Compound & Space group & Case & Functional & Computed band gap [eV] & experimental value \\
\hline
AlGaMgO4 & R3m & - & DD-PBE0 & 5.9 & - \\
Hg3Cd4S6Se & R3m & at 1 GPa & DFT-HSE06 & 0.7 & - \\
Ga2In3P2Sb3 & C2 & -0.8% biaxial strain in the (010) plane & evGW@r2SCAN & 0.9 & - \\
Cd2HgZnSe4 & Cm & - & B3PW91 & 1.4 & - \\
Ru2Rh4In5Ga & I4mm & - & DFT-r2SCAN & 0.0 & - \\
TeSe2 & C2/m & - & PBE0 & 1.6 & - \\
Au2CuPS4 & I-4 & - & DFT-HSE06 & 1.4 & - \\
SrPt2Au3 & P6/mmm & - & DFT-r2SCAN & 0.0 & - \\
C15 Laves phase V2Ta & - & -3% uniaxial strain along [110] & DFT-HSE06 & 0.0 & unstrained V2Ta (C-15, Fd-3m): band gap 0 eV (a metal, no gap) \\
In3Hg2Ag3Te8 & P-4 & - & PBE0 & 1.3 & - \\
Al3PdZr3Si2 & P-62m & - & DFT-PBEsol & 0.0 & - \\
Cd2Hg3S5 & R3m & - & DFT-HSE06 & 0.9 & - \\
MnCo2Sb & Fm-3m & on the lattice of Co2MnGa & DFT (LDA) & 0.0 & - \\
B4P2AsSb & R3m & - & DFT-HSE06 & 0.9 & - \\
VAu3Cu2 & P4/mmm & on the lattice of VPd3Cu2 & DFT-HSE06 & 0.0 & - \\
TaLuGe4 & Amm2 & - & DFT-HSE06 & 0.0 & - \\
CdLa & Cmcm & - & DFT-HSE06 & 0.0 & - \\
PdAu2Cr & P4/mmm & - & vdW-DF-cx & 0.0 & - \\
TaScCa2O6 & Fm-3m & - & DFT-r2SCAN & 3.7 & - \\
BaSrAg2P2 & P-3m1 & - & CAM-B3LYP & 3.2 & - \\
BaP3 & C2/m & +3% biaxial strain in the (100) plane, other dimensions held & DFT-HSE06 & 1.2 & - \\
PtAg & R-3m & on the lattice of PtPd & HISS & 0.0 & - \\
TiHfMg2N4 & P2/m & +1.5% uniaxial strain along [001], other dimensions held & B3PW91 & 2.0 & - \\
SnGeO4 & I-4m2 & -0.8% biaxial strain in the (001) plane & WC & 1.3 & - \\